Simulation summary

Formula	System	Functional	Remark	Result
otherwise H-terminated Si(110)	band of the rock of SiH2 bonded to Ge and Si (mixed with the rock of SiH3 bonded to Si; one mode per cell) at the reacting site after the step Si2H6(g) → Si2H5* + H* (at two bonded surface atoms (bare Ge and bare Ge)), 1.3 nm² cell	GGA-PBEsol	not checked against measurements; the product may have lower forms; less sure, as it couples to atoms that were held; rough, from few k-points	IR intensity per cell summed over both in-plane directions 4.2 km/mol
(101) surface of α-cristobalite SiO2 with 4.9 Q³ silanols/nm²	band of the O-H stretch of weakly hydrogen-bonded OH bonded to Si (the higher in wavenumber of 2 such; one mode per cell) at the reacting site before the step Hf-O-H* + ZrCl4 → Hf-O-ZrCl3* + HCl (earlier: HfCl4 binds at O-H and loses Cl as HCl, then H2O replaces the grafted group's Cl with OH, releasing HCl (three times)), 1.6 nm² cell	GGA-PBEsol	not checked against measurements	IR band intensity per simulation cell (electric field along the surface normal) 12 km/mol